Formula  Space group  Case  Theory  Remark  Result  lab value
Os3Ge on Os(0001) at 285 °C  -  -  RPBE harmonic vibrations  -  C–O stretch frequency of on-top CO 2002 cm⁻¹  -
CsPt2Ag  R-3m  -  r2SCAN  -  total magnetic moment per atom 0.00 μ_B/atom  -
LiRu2Ge2  No. 38  -  r2SCAN  -  volume per atom 15.1 Å³/atom  -
RbCaAs  P4/nmm  -  r²SCAN+rVV10  -  volume per atom 34.4 Å³/atom  -
Ti3Ge  No. 82  -  PBEsol  -  formation energy from the elements -0.48 eV atom⁻¹  -
BiCl3  No. 147  -  r²SCAN with spin-orbit coupling  -  r2SCAN spin splitting at the valence band maximum 0.000 meV; Rashba parameter at the VBM (r2SCAN) 0.00 eV Å; r2SCAN spin splitting at the conduction band minimum 0.000 meV; r2SCAN Rashba coefficient α_R at the CBM 0.00 eV Å; valley splitting Δ_v of the valence band edge at the r²SCAN level 0.000 meV  -
CuSe3I  No. 53  -  HSE06  -  calculated band gap 1.89 eV  CuSe3I (R-3m): band gap = 1.95 eV
ZrO2: monoclinic ZrO2 with 3 O removed, in charge state +1, structure b2327a  -  -  Ours   (PBEsol)  -  energy change from the start -0.53 eV  -
crystal of BP with beryllium doping of 10^19.6 per cm³, thermally annealed at 700 °C following 1100 °C growth at anion share 0.5 under hydrogen at 10^−1 bar  -  -  HSE (25% exact exchange, 33% in cubic BN) defect energies in mass action  in holes, at the solubility limit  log10 of the maximum achievable doping in cm⁻³ 18.47  -
SrBe2N2  I4/mcm  -  r²SCAN+rVV10  -  density 3.78 g/cm³; formation energy with respect to competing phases -121 meV atom⁻¹; E_coh 5.13 eV atom⁻¹  -
BaIn2As2  No. 194  -  r²SCAN+rVV10  -  total magnetic moment per atom 0.00 μ_B/atom  -
YRh3B2  No. 191  -  r²SCAN+rVV10  -  volume per atom 13.0 Å³/atom  -
Os2Ir2Pt  No. 156  -  r2SCAN  -  total magnetic moment per atom 0.00 μ_B/atom  -
ScNiC2  No. 129  -  r2SCAN  -  volume per atom 10.2 Å³/atom  -
Hf4Hg2CN2  P-3m1  -  r²SCAN+rVV10  -  total magnetic moment per atom 0.00 μ_B/atom  -
Cs4CdZnO4  I222  -  r2SCAN  -  formation energy from the elements -1.30 eV atom⁻¹  -
WS2, doped with 10^20.6 cm⁻³ Nb, grown at 1000 °C with anion share 0.75 and 10^−3.5 bar of hydrogen, annealed at 425 °C  -  -  Ours   (r²SCAN)  hydrogen from H2 or its compound with the anion, whichever gives it the lower chemical potential; in holes, at the solubility limit  log10 of the maximum achievable doping in cm⁻³ 20.78  -
CaCd2TeO6  No. 7  -  r2SCAN  -  calculated band gap 2.01 eV  -
SrAl6  Cmmm  -  PBEsol  -  volume per atom 20.4 Å³/atom  -
MgInCl3  R-3  -  G₀W₀@r²SCAN  -  calculated E_g^G₀W₀ 4.85 eV  -
Li2PtGa  F-43m  (110) surface  r²SCAN+rVV10  -  work function φ 3.86 eV  -
(102)-oriented CaLa2PtGe2 surface  No. 11  -  r2SCAN  -  specific surface energy 0.85 J m-2  -
Mg3GaP3  No. 14  P vacancy (V_P)  the study of a defect in HSE06 (on r²SCAN's structures)  -  donor level below the CBM (HSE06) 0.94 eV; E_A − E_VBM of the defect (HSE06) 1.65 eV; HSE06 energy separation between the deepest anion vacancy level and the nearer band edge 0.94 eV  -
K2CuRhCl6  No. 148  temperature: 600, doping: 20  a constant relaxation time in r²SCAN  -  n-type Seebeck coefficient S (CRTA, n = 10²⁰ cm⁻³, T = 600 K) -245 μV K⁻¹; p-type Seebeck coefficient S (CRTA, p = 10²⁰ cm⁻³, T = 600 K) 359 μV K⁻¹  -